Computed values

interstitial boron in an amorphous HfO2 stack between TiN(001) electrodes, enriched by 5.2 O per nm², 2.4 Å from the outermost atomic plane of the electrode at interface 1, 8.6×10¹³ cm⁻² | HSE06 (remark: one site in one model) | defect-induced gain in Bader electrons of the electrode 1.21 | Bader partial charge of B 2.41 e